DFT results

Task: estimate the GGA-PBEsol result for InAl4PSb4 (I-4, no. 82) (at 1 GPa).
Answer: elastic constant C13 47.65 GPa, elastic constant C33 88.40 GPa, elastic constant C44 38.15 GPa, Poisson's ratio (Hill average) 0.292, longitudinal speed of sound in a polycrystal 4.751 km/s and transverse speed of sound in a polycrystal 2.575 km/s